We ran PBE+D3 on ordered Ge0.25Si0.75O2 in P312 (remark: doubtful: it includes the strain energy of another functional's geometry) and found that its total-energy difference E − E(ordered P3) is -1.496 meV/atom.